Zr₃TeS₅ in No. 157 by PET-OMAD-S+D3(BJ) (machine-learned potential) -> E_form -1.55 eV/atom
NiAs-type SnIr by optB88-vdW (remark: doubtful: it includes the strain energy of another functional's geometry) -> E_form -0.22 eV/atom